Computed values

When Ca2Zn4AlGa3 [C222] (on the lattice of Ca2Zn4AlSn3) is calculated with DFT (PBEsol), the average DOS within approximately ±0.2 eV of the Fermi level is 0.405 states/eV per atom.
When Ti4Se5S3 [Pm] is calculated with optB86b-vdW, the average DOS within approximately ±0.4 eV of the Fermi level is 0.319 states/eV per atom.
When WTiMo2S8 [Imm2] (+2.4% uniaxial strain along [001], other dimensions held) is calculated with r2SCAN+D3(BJ), the average nearest-neighbor distance ⟨dNN⟩ is 2.405 angstrom, the shortest bond length from Mo to its first coordination sphere is 2.409 angstrom and the longest Mo bond length in the first coordination shell is 2.435 angstrom.
When SrMoO3 [I4/mcm] is calculated with vdW-DF2, the atomic volume is 13.5 A^3/atom.